MgGa$_2$SiAs$_4$ (001) surface (space group No. 121), terminated by a half layer of Ga, with 2 As beneath
functional: r2SCAN meta-GGA
surface energy σ: 0.9 J/m^2

6H-ZnSe (space group P63mc), (11-20) surface, ending in ZnSe over ZnSe
functional: r2SCAN meta-GGA
surface energy σ: 0.4 J/m^2
measured: ZnSe (F-43m): surface energy 0.6 J/m² ((110) face, fracture energy, fracture experiments)